DFT results

| Compound | Symmetry | System | Theory | Remark | Result |
|---|---|---|---|---|---|
| Mo at the coincidence interface of Cu(111) with Ti-terminated TiN(111) | - | substituting for Cu 1.1 Å from the interface plane, one solute atom per 0.66 nm², matched at 4:3 surface cells, rotated by 30°, TiN strained by -2.4% and -2.4% | r2SCAN | not checked against measurements; an idealized interface, with no sites tried inside the TiN | energy change on moving the solute from a substitutional site in bulk Cu to the segregation site -0.69 eV |
| the reactant complex of the gas-phase protolysis HfCl4 + HN(CH3)2 → Hf(N(CH3)2)Cl3 + HCl | - | singlet | PBE0-D3(BJ)//ωB97X-D3(BJ) | not checked against measurements | enthalpy at 298 K with respect to the infinitely separated reactants -106.6 kJ/mol |
| a-InGaZnO₄ (cooling rate 270 K/ps) | - | O atom (neighbours Ga at 1.82 Å (which has 4 O), Ga at 1.94 Å (5 O), Zn at 1.99 Å (4 O)), pristine, quenched model 8, 1 eV broadening, energies calibrated against the measured ZnO peak | LAK with a full core hole on r²SCAN geometries | such values missed their lab check; a learned potential made the glass | O K-edge XANES onset energy at σ = 0.25 Mb 531.83 eV; intensity-weighted mean energy of the O K-edge absorption (528–548 eV) 539.12 eV; photon energy of the 1st of 4 absorption maxima at the oxygen K edge 534.0 eV; O K-edge photoabsorption peak location (no. 2 of 4) 536.5 eV; energy position of peak 3 of 4 in the O K-edge absorption spectrum 539.0 eV; position of the 4th of 4 absorption peaks at the O K edge 542.9 eV |
| aluminum antimonide | F4̄3m | copper on the aluminum sublattice at the Sb-core 30° Shockley partial dislocation, Burgers vector 1/6⟨112⟩, line along ⟨110⟩, glide plane (111), core structure: glide set, with its core atoms paired along the line, one defect per 17.5 Å of line | HSE06 on r²SCAN geometries | not checked against measurements; includes the potential of a charged line, which depends on the cell | ε(0/-1) − E_VBM,bulk at the core 0.31 eV; ε(-1/-2) − E_VBM,bulk at the core 0.73 eV |